Simulation summary

r²SCAN gives a (0001) slab of KLaAu2Sb2 (potassium lanthanum gold antimonide) in #194 (another cut of the same face) a surface energy σ of 0.56 J m-2. r²SCAN gives Os3ReTaZrSc2(201) in #25 a surface energy σ of 2.80 J m-2. r²SCAN+U predicts that a (1-10) slab of mcbirneyite (copper(II) orthovanadate) has a surface energy σ of 0.60 J m-2. r²SCAN gives a (102) slab of PrRu2Si2 (praseodymium ruthenium silicide) in #129 (remark: perhaps lowered by a distortion) a surface energy σ of 1.59 J m-2. r²SCAN gives a (10-12) slab of CoV3N4 (cobalt vanadium nitride) in #194 a surface energy σ of 2.63 J m-2. r²SCAN predicts that a (21-30) slab of Ho3Cu3AlSi2 (holmium copper aluminum silicide) in #189 has a surface energy σ of 1.55 J m-2. r²SCAN predicts that a (111) slab of Ti-Pd-Zn compound TiPd3Zn2 in #10 has a surface energy σ of 1.32 J m-2. r²SCAN predicts that the (101) surface of Pt2PdSi in Pnma has a surface energy σ of 1.58 J m-2.